Simulation summary

Task: estimate the r2SCAN+rVV10 result for HfCl4 on clean Si(100)-p(2×2) with buckled dimers (coverage 0.85 per nm², reacted: split into HfCl2 (on Si) and 2 × Cl (on Si), 2 Hf-Cl bonds opened) (remark: this method missed its lab check; other products may be lower).
Answer: reactive adsorption energy from the gas (negative if exothermic) -2.42 eV

Q: What does ωB97M-V//r2SCAN+rVV10 give for HfCp(NMe2)3 adsorbed on amorphous SiO2 with 4.1 OH per nm² (coverage 0.69 per nm², reacted: HfC11H24N3 (with H from the surface, on O)) (remark: the same calculation in r2SCAN+rVV10 missed its lab check; one small patch, and a learned potential made the glass; the surface is metastable, as it has a lower form; other products may be lower)?
A: The reactive adsorption energy from the gas (negative if exothermic) is -2.72 eV.

Task: estimate the HSE06-D3//r2SCAN+rVV10 result for H2O adsorbate on a bare m-HfO2(-111) slab (coverage 0.76 per nm², reacted: split into OH (on Hf) and H (on O), 1 O-H bond opened) (remark: other products may be lower).
Answer: reactive adsorption energy from the gas (negative if exothermic) -1.59 eV